DFT results

film of Sr₂Nb₅O₉(001) [P4/mmm] on BaHfN₂(001) [P4/nmm]
functional: r2SCAN+rVV10 with HSE06 band edges
remark: this method failed a lab check: a barrier's change between two metals on one substrate
electron Schottky barrier: 0.278 eV
hole Schottky barrier: 1.86 eV

film of NbN(10-10) [P-6m2] on Cu₂ZnSnSe₄(100) [I-4]
functional: r2SCAN+rVV10 with HSE06 band edges
remark: this method failed a lab check: a barrier's change between two metals on one substrate
electron Schottky barrier: 0.0746 eV
hole Schottky barrier: 0.689 eV

GaAs₁₋ₓPₓ (x = 0.375)–GaAs heterointerface, (001) orientation, at the in-plane lattice constant of GaAs₀.₆₂₅P₀.₃₇₅
functional: HSE06 + SOC
band offset CBM(GaAs) − CBM(GaAs₀.₆₂₅P₀.₃₇₅): -0.203 eV
band offset VBM(GaAs₀.₆₂₅P₀.₃₇₅) − VBM(GaAs): -0.229 eV
calculated energy gap of GaAs₀.₆₂₅P₀.₃₇₅: 1.82 eV
calculated energy gap of GaAs: 1.39 eV

film of PtSi(101) [Pnma] on HfGeTe₄(010) [Cmc2₁]
functional: r2SCAN+rVV10 with HSE06 band edges
remark: this method failed a lab check: a barrier's change between two metals on one substrate
electron Schottky barrier: 0.652 eV
hole Schottky barrier: -0.000622 eV

C₄₉-TiSi₂–InP(110) interface
functional: r2SCAN with HSE06 band edges
remark: this method failed a lab check: a barrier's change between two contacts on one III–V crystal; this method failed a lab check: a barrier's change between two nitrides or other such compounds on Si or Ge
electron Schottky barrier: 0.425 eV
hole Schottky barrier: 0.911 eV

PtCoO₂(0001) [R-3m]/NaTlO₂(10-14) [R-3m] interface
functional: r2SCAN+rVV10
remark: this method failed a lab check: work of separation
interface separation energy: 2.83 J/m²

Li(110) on a Ti₂N(111) substrate
functional: r2SCAN+rVV10
work of interfacial separation per unit area: 1.66 J/m²
interfacial work of adhesion (bounded above by 2γ of the metal): 1.10 J/m²
contact angle: 0 deg
separation between the metal and substrate slabs: 2.09 Å

GdSi on AlP(001)
functional: r2SCAN with HSE06 band edges
remark: this method failed a lab check: a barrier's change between two contacts on one III–V crystal; this method failed a lab check: a barrier's change between two nitrides or other such compounds on Si or Ge; 4f levels left out
electron Schottky barrier: 0.250 eV
hole Schottky barrier: 2.01 eV